| Crystal | Space group | Case | Theory | Remark | Result |
|---|---|---|---|---|---|
| SnHI3 → SnI3 + H (gas phase) | - | - | CCSD(T)//ωB97X-D3(BJ) | not checked against measurements | BDE at 0 K 2.70 eV |
| mono-H-terminated Si(111), one H per top-layer Si | - | etch step (*Si)3SiH + HF(g) + NH3(g) → (*Si)3SiF + H2(g) + NH3(g) (HF replacing H, with NH3 as the proton's relay), A = 1.15 nm² per surface cell | ωB97M-V//r²SCAN+rVV10 | not checked against measurements | E_ads of both molecules together before reaction (negative if bound) -0.79 eV; energy change of reaction, separated reactants to products after desorption -0.94 eV; reaction energy to the adsorbed products, referenced to the separated reactants, excluding desorption -1.16 eV; desorption energy of the two gaseous products together 0.22 eV |
| gaseous ethylbenzene (PhEt) | - | C atom (bonded to 2 H and 2 C), isolated molecule | r²SCAN on r²SCAN+rVV10 geometries | - | Bader charge on C in the ground state 0.11 e; Bader charge of C with the core hole (hole charge included) -1.07 e |
| sulfur–strontium neutral-atom pair in isolation | - | lowest-energy electronic solution found, vs. two non-interacting atoms | scalar-relativistic r²SCAN | not checked against measurements | interaction energy at a separation of 0.5 Å 1192.0 eV; interaction energy at a separation of 0.6 Å 675.3 eV; interaction energy at a separation of 0.7 Å 419.9 eV; interaction energy at a separation of 0.8 Å 276.1 eV; interaction energy at a separation of 0.9 Å 184.6 eV; interaction energy at a separation of 1 Å 122.9 eV |
| gaseous Ga(MeCp)Me | - | name: methyl(methylcyclopentadienyl)gallium | ωB97M-V//ωB97X-D3(BJ) | - | Ga 4s character of the vertically ionized orbital 38 %; C 2p character of the vertically ionized orbital 31 %; Ga 4p character of the vertically ionized orbital 21 %; hole-orbital weight outside the occupied free-atom shells (vertical ionization) 4 %; RMS radius of the orbital vacated by vertical ionization 2.0 Å |
| gaseous InFI | - | name: fluoroiodoindium | CCSD(T)//ωB97X-D3(BJ) | not checked against measurements | vertical ionization energy 8.77 eV; adiabatic ionisation energy 8.03 eV; adiabatic EA 3.28 eV |
| monoclinic InGaZnO4 | P2/m, monoclinic | indium-site tin neighboring a zinc monovacancy, Ga and Zn ordered in rows, charge -1, on the In site with 6 O at 2.17 to 2.23 Å, atom: O with 2 Ga at 1.84 Å and 1 Zn at 2.12 Å, 2.1 Å from the defect | PBEsol ΔSCF on r²SCAN geometries | such values missed their lab check | ΔEB(O 1s) relative to the same site in the perfect lattice -1.08 eV; ΔEB(O 1s) relative to the perfect-crystal O site average -0.81 eV |
| one adsorbed Mo atom on an Al(110) substrate | - | - | transition-state theory on RPBE with r²SCAN+rVV10's prefactor | the same calculation in r2SCAN+rVV10 missed its lab check on barriers; the adatom is metastable, as it's lower once it enters or rearranges the surface; the prefactor is assumed, and may be tenfold off | rate constant kex(25 °C) per path for exchange with a surface atom 4e+10 s⁻¹; rate constant kex(100 °C) per path for exchange with a surface atom 1e+11 s⁻¹ |
| NH2/NH-terminated amorphous Si3N4 (4.3 NH2/nm², 4.3 NH/nm²) | - | (cyclopentadienyl)tris(dimethylamido)hafnium adsorbed on a full inhibitor layer of methanesulfonic acid (bound by MeSO3H + NH2* → CH3SO3* + NH3; 3.4 per nm²), slab cell with a surface area of 1.16 nm² | transition-state theory on r²SCAN+rVV10 | not checked against measurements; one patch of a glass that a learned potential made; the slab has a lower form; with estimated vibrations | Ea(molecular desorption, 250 °C) in the Arrhenius rate law 0.69 eV; log10 of the prefactor of molecular desorption in s⁻¹ at 250 °C 19.1; log10(k_des/s⁻¹) for molecular desorption at 150 °C 10.8; log10(k_des/s⁻¹) for molecular desorption at 250 °C 12.4 |
| amorphous mixed oxide of indium, gallium and zinc in the atomic proportions 2:1:1 | - | O atom (bonded to 1 In and 2 Ga; 3.60 Å from the defect) at interstitial H (charge +1; as a hydroxyl; nearest metals Ga at 2.5 Å, In at 2.6 Å, In at 2.6 Å, Zn at 2.8 Å and In at 2.9 Å) | r²SCAN | such values missed their lab check; a learned potential made the glass | C_Q (e²qQ/h) of ¹⁷O 5.00 MHz; EFG asymmetry parameter η 0.44 |
| bare Mo(110) | - | NH3 adsorbed, 1.12 nm² cell | transition-state theory on r²SCAN+rVV10 | - | Ea(molecular desorption, 250 °C) in the Arrhenius rate law 1.09 eV; log10 of the prefactor of molecular desorption in s⁻¹ at 250 °C 15.2; log10(k_des/s⁻¹) for molecular desorption at 150 °C 2.2; log10(k_des/s⁻¹) for molecular desorption at 250 °C 4.7; log10(k_des/s⁻¹) for molecular desorption at 350 °C 6.3; log10(k_des/s⁻¹) for molecular desorption at 450 °C 7.5 |
| zinc-blende GaP | F-43m | Cd on Ga's site next to interstitial H, charge 0, C3v symmetry, local vibrational mode: the 2nd highest of 4, a bend or wag of H across its bond to P, 2-fold degenerate | r²SCAN | - | harmonic frequency 434 cm^-1; harmonic wavenumber for a supercell of 64 lattice sites with single-k-point sampling 413 cm^-1 |
| amorphous SiO2 surface bearing 4.1 OH groups per nm² | - | reaction C11H19O2* + H2O → Hthd + OH* at a full inhibitor layer of 2,2,6,6-tetramethyl-3,5-heptanedione (enol) (bound by Hthd + OH* → C11H19O2* + H2O; 1.4 per nm²), at a gas pressure of 10 Pa, in a 1.45 nm² simulation cell | transition-state theory on HSE06-D3(BJ)//r²SCAN+rVV10 | r2SCAN+rVV10 missed its lab check on layers' densities and losses; one patch of a glass that a learned potential made; the loss may only thin the layer; the reference surface relaxed to a lower form; the slab has a lower form | log10 of the site-normalized net reaction rate in s⁻¹ at 150 °C, with competing channels neglected -9.9; log10 of the site-normalized net reaction rate in s⁻¹ at 250 °C, with competing channels neglected -8.0; log10 of the site-normalized net reaction rate in s⁻¹ at 350 °C, with competing channels neglected -6.6; log10 of the site-normalized net reaction rate in s⁻¹ at 450 °C, with competing channels neglected -5.7 |
| a-Ga2O3 | - | O atom (bonded to 3 Ga; to 4 Ga without the defect; 1.69 Å from the defect) at an O vacancy (charge +2; the missing O was bonded to 3 Ga; nearest metals Ga at 1.7 Å, Ga at 2.0 Å, Ga at 2.0 Å, Ga at 3.0 Å and Ga at 3.5 Å) | HSE06 on r²SCAN geometries | such values missed their lab check; a learned potential made the glass; includes a lasting rearrangement of the glass | C_Q (e²qQ/h) of ¹⁷O 5.96 MHz |
| wurtzite AlN | P63mc, hexagonal | aluminum-site sodium | DD-RSH-CAM | this charge state isn't settled | nearest-neighbour Na–N distance, charge state +1 2.20 Å; Δr(Na) from the lattice site, q = +1 0.13 Å; nearest-neighbour Na–N distance, charge state -1 2.16 Å; Δr(Na) from the lattice site, q = -1 0.03 Å; nearest-neighbour Na–N distance, charge state -2 2.17 Å; Δr(Na) from the lattice site, q = -2 0.00 Å |
| gas-phase reaction e + SnOI2 → SnOI⁺ + I + 2e with rearrangement of the fragment ion | - | - | CCSD(T)//ωB97X-D3(BJ) | not checked against measurements | Eth (thermochemical, 0 K) 9.39 eV |
| bond scission in MoO(NH)(OH)Cl* to give MoO(OH)Cl* and NH* on a β-Mo2N(001) slab terminated by Mo and N atoms | - | - | harmonic transition-state theory on rev-vdW-DF2 | this method missed its lab check on barriers | log10(kf/s⁻¹) at 200 °C -2.1; log10(kf/s⁻¹) at 300 °C 0.5; log10(kf/s⁻¹) at 400 °C 2.4; log10 of the reverse rate coefficient in s⁻¹ per surface site at 300 °C, for unit coverages of the reacting species 2.0 |
| Mo(110)/m-HfO2(010)/Mo(110) MIM structure with 5.6 added oxygen atoms per nm² | - | Hf atom (bonded to 7 O at 2.01 to 2.24 Å; 3.2 Å into the monoclinic HfO2(010) from the electrode's outer plane) in a stack | PBEsol ΔSCF on r²SCAN geometries | atoms' shifts narrowly missed their lab check; one small model of the interface; the oxide's binding energies are probably too high | Fermi-referenced Hf 4f binding energy of the solid minus the vacuum-referenced value for HfF4 gas -8.67 eV |
| hexagonal Zr5GeSb3 | P63/mcm, hexagonal | DFT-r2SCAN optimised crystal structure | LAK + Boltzmann transport with a constant mean free path | the same calculation in r2SCAN missed its lab check | 295 K ordinary Hall coeff. (low field, B along a, − for electrons, + for holes) -18.6 ×10⁻¹⁰ m³/C; ordinary Hall coefficient R0 in the low-field limit (T = 295 K, H ∥ c, negative for electrons) -2.41 ×10⁻¹⁰ m³/C; 295 K ordinary Hall coeff. (low field, avg. over directions, − for electrons, + for holes) -13.2 ×10⁻¹⁰ m³/C |
| clean (0001) facet of Ru | - | bis(cyclopentadienyl)ruthenium adsorbed on a full inhibitor layer of ethanol (bound by EtOH → C2H5O* + ½ H2; 5.7 per nm²), less one molecule per cell,, slab cell with a surface area of 1.57 nm² | transition-state theory on optB88-vdW//r²SCAN+rVV10 | not checked against measurements; with estimated vibrations | Ea(molecular desorption, 250 °C) in the Arrhenius rate law 0.65 eV; log10(k_des/s⁻¹) for molecular desorption at 150 °C 8.6; log10(k_des/s⁻¹) for molecular desorption at 250 °C 10.1; log10(k_des/s⁻¹) for molecular desorption at 350 °C 11.1 |
| indium-doped wurtzite Al0.75Sc0.25N (2.08% of cation sites) | - | zero stress, single Al35Sc12InN48 SQS, monodomain state | DFT-LDA | not checked against measurements | elastic tensor component C11 323 GPa; elastic tensor component C12 153 GPa; elastic tensor component C13 135 GPa; elastic tensor component C33 236 GPa; elastic tensor component C44 100 GPa |
| gas-phase reaction SiCl(CH3)3 + HOSiH2OSiH2OH → Si(CH3)3(OSiH2OSiH2OH) + HCl | - | second reactant: a molecular model of a pair of neighbouring silanols; surface modeled: silica | CCSD(T)//ωB97X-D3(BJ) | not checked against measurements | ΔH of reaction at 298 K -18.6 kJ mol⁻¹ |
| amorphous Ga-Zn mixed oxide with a molar Ga-to-Zn ratio of 1:1 | - | O atom (bonded to 1 Ga and 2 Zn; 2.84 Å from the defect) at an O vacancy holding one H (charge -1; as H on metal; the missing O was bonded to 3 Ga; nearest metals Ga at 1.8 Å, Ga at 1.9 Å, Ga at 2.3 Å, Zn at 3.1 Å and Zn at 3.2 Å) | LAK on r²SCAN geometries | such values missed their lab check; a learned potential made the glass; metals trap two of the electrons, and in HSE06 such forms are almost never as stable as charge +1 | C_Q (e²qQ/h) of ¹⁷O 4.04 MHz |
| Cu substituting for Ni at the Σ3 (112)[1-10] symmetric tilt grain boundary in CsCl-type NiAl | - | 1.24 solute atoms per nm² | PBEsol + Landauer transport | the same calculation in r2SCAN missed its lab check on pure metals' clean boundaries; may not be converged | impurity-induced excess boundary resistance (resistance × area) 0.006 fΩ m²; area-specific resistance 0.287 fΩ m²; mean electron reflectivity 23.1 %; Landauer conductance per unit cross-sectional area 0.8077 ×10¹⁵ S/m² |